Calculated properties

Compound & Functional & Remark & Result \\
\hline
Si-Al-O-N glass (cation ratio Si:Al = 94:6, N/(N+O) = 0.13) & r2SCAN+rVV10 & a learned potential made the glass & material density 2.407 g cm⁻³; E 89.3 GPa; average cation coordination 3.99; bond length (mean) 1.647 Å; ΔE$_f$ -2.67 eV per atom \\
AlSiSrTiO$_x$ glass (Al:Si:Sr:Ti = 40.5:34.5:15:10) & a learned potential & - & mass density ρ$_m$ 2.906 g cm⁻³; atomic density 71.38 atoms/nm³; mean coordination of the cations 4.622 \\
Mo–Co–W–B glass (45 at.% Mo, 10 at.% Co, 5 at.% W and 40 at.% B) & r2SCAN & a learned potential made the glass & material density 9.197 g cm⁻³; mean number of nearest neighbours 11.5; bond length (mean) 2.525 Å; ΔE$_f$ -0.0851 eV per atom \\
glassy Co–Fe–Hf–B (63 at.% Co, 7 at.% Fe, 5 at.% Hf and 25 at.% B) & r2SCAN & a learned potential made the glass & material density 8.718 g cm⁻³; mean number of nearest neighbours 11.9; bond length (mean) 2.414 Å; ΔE$_f$ -0.0574 eV per atom \\
ZnGeSiO$_x$ glass (Zn:Ge:Si = 52:30:18) & r2SCAN+rVV10 & a learned potential made the glass & material density 4.515 g cm⁻³; E 81.8 GPa; average cation coordination 4.27; bond length (mean) 1.866 Å; ΔE$_f$ -1.94 eV per atom \\
glassy Ca–Zr–La–Mg (68 at.% Ca, 20 at.% Zr, 7 at.% La and 5 at.% Mg) & r2SCAN & a learned potential made the glass & material density 2.475 g cm⁻³; mean number of nearest neighbours 12.2; bond length (mean) 3.747 Å; ΔE$_f$ 0.154 eV per atom \\
Ga–Ge–Te glass (26 at.% Ga, 12 at.% Ge and 62 at.% Te) & r2SCAN+rVV10 & a learned potential made the glass & material density 5.327 g cm⁻³; E 25.2 GPa; mean number of nearest neighbours 3.03; bond length (mean) 2.669 Å; ΔE$_f$ -0.176 eV per atom \\
amorphous Si20Ga5S75 & a learned potential & - & mass density ρ$_m$ 1.855 g cm⁻³; atomic density 33.71 atoms/nm³; mean number of nearest neighbours per atom 2.518 \\
tin indium gallium oxide glass (Sn$_{0.65}$In$_{0.25}$Ga$_{0.1}$O$_{1.825}$) & r2SCAN+rVV10 & a learned potential made the glass & material density 6.595 g cm⁻³; E 126 GPa; average cation coordination 5.75; bond length (mean) 2.078 Å; ΔE$_f$ -1.78 eV per atom \\
Si–As–Sb–Se glass (8 at.% Si, 27 at.% As, 20 at.% Sb and 45 at.% Se) & r2SCAN+rVV10 & a learned potential made the glass & material density 4.635 g cm⁻³; E 17.4 GPa; mean number of nearest neighbours 2.67; bond length (mean) 2.513 Å; ΔE$_f$ -0.132 eV per atom \\
La-Si-O-N glass (cation ratio La:Si = 65:35, N/(N+O) = 0.2) & a learned potential & - & mass density ρ$_m$ 5.307 g cm⁻³; atomic density 65.09 atoms/nm³; mean coordination of the cations 5.934 \\
glassy FeP (atomic ratio Fe:P = 75:25) & r2SCAN & a learned potential made the glass & material density 7.026 g cm⁻³; mean number of nearest neighbours 12.1; bond length (mean) 2.551 Å; ΔE$_f$ -0.150 eV per atom \\